[PET-OMat-S (machine-learned potential)] cubic MgCdIn [F-43m, #216]: average volume per atom = 25.8 A^3/atom
[vdW-DF3-opt2] TaNb4Mo [Cmmm], +2% uniaxial strain along [100], other dimensions held: electronic DOS in a window of about ±0.2 eV centered on the Fermi energy = 1.262 states/eV per atom
[DFT (LDA)] zinc-blende CdSe [F-43m], -2% biaxial strain in the (110) plane: minimum optical phonon frequency ω_min at the Γ point (imaginary modes negative) = 181.1 cm-1
[DFT-PBEsol] rhombohedral CdGaSbSe [R3m, #160]: bulk modulus B = 52 GPa
[DFT-HSE06] orthorhombic CdZn3Te2Se2 [Pmm2, #25]: frequency of the highest optical mode at Γ in the computed cell = 205.9 cm-1, energy of mixing ΔE_mix (reference states: CdZn3Se4 and CdZn3Te4, both in space group Pmm2) = 19.22 meV atom⁻¹
[PET-OMat-S (machine-learned potential)] Zr3Pt2NiGa3 [P-62m]: stiffness matrix element C44 = 89.77 GPa, Voigt-Reuss-Hill Poisson ratio ν_VRH = 0.300, v_L (polycrystal) = 4.850 km s⁻¹, S-wave velocity of the polycrystalline material = 2.592 km s⁻¹, Debye temperature from elastic constants = 333.8 K
[HSEsol] tetragonal TaMnIr2 [P4/mmm, #123] (remark: doubtful: it relaxed to a cell whose proportions differ from the given one's by over 8%): electronic DOS in a window of about ±0.4 eV centered on the Fermi energy = 0.300 states/eV per atom, spin polarization near E_F = -62.39 %, largest local magnetic moment (spin contribution) = 4.051 μB
[DFT-r2SCAN] CdAl2SeTe3 [P1], +3% uniaxial strain along [010]: length of lattice vector a = 6.103 Å, unit-cell edge length b = 6.363 Å, c = 7.167 Å, mass per unit volume = 4.703 g/cc, average nearest-neighbor distance ⟨d_NN⟩ = 2.552 Å, d_min(Te–first shell) = 2.631 Å
[optB88-vdW] orthorhombic ZrAuCu2 [Pmm2, #25] (remark: doubtful: it includes the strain energy of another functional's geometry): formation energy = -0.22 eV per atom
[r2SCAN+D3(BJ)] ZrSn2S4Se2 [Cm], +1.5% biaxial strain in the (010) plane (remark: without LO-TO splitting): maximum zone-center phonon frequency (no LO-TO splitting) = 324 cm-1
[DFT-r2SCAN] tetragonal Ti8Si5C [I-4, #82]: minimum optical phonon frequency ω_min at the Γ point (imaginary modes negative) = 112.1 cm-1
[DFT-r2SCAN] tetragonal K2Sr2AsP [P-4m2, #115]: static dielectric constant κ = 9.1
[DFT-HSE06] FrMnCl3 [P63/mmc] (remark: not the ground state): magnetic moment per atom = 1.00 μB/atom
[DFT-PBEsol] rhombohedral La2O3 [R-3, #148]: total-energy difference E − E_P-3m1 = 99.37 meV atom⁻¹
[DFT-HSE06] trigonal Mg2EuAs2 [P-3m1, #164], (0001) plane strained biaxially by -1%: magnetic moment per atom = 1.40 μB/atom
[DD-RSH-CAM] monoclinic Pb2HfTiO6 [Cm, #8]: calculated band-gap energy = 3.50 eV